rev-vdW-DF2 run on amorphous SiO2 surface model (OH coverage = 4.1 nm⁻²), band of the skeletal bend at CH bonded to two C and Hf (mixed with the skeletal bend at Hf bonded to five C and three O; bend of CH bonded to two C and Hf; 2 modes per cell) at the reacting site after the step O-H* + (O)2Hf(C5H5)(NMe2)* → (O)3Hf(C5H5)* + HNMe2 (earlier: HfCp(NMe2)3 binds at O-H and loses NMe2 as HNMe2, then the grafted group loses NMe2 as HNMe2 to another O-H), 1.5 nm² cell (remark: not checked against measurements; one small patch, and a learned potential made the glass; the product may have lower forms) finished: out-of-plane IR intensity per cell = 1.1 km/mol